## tetragonal BaNi₂P₄, Ba 3d level, reference: barium, in space group 229
r²SCAN results
BE relative to EF: 779.69 eV
core-level shift: -0.81 eV
initial-state contribution to the core-level shift: -1.58 eV
final-state screening contribution to the chemical shift: 0.77 eV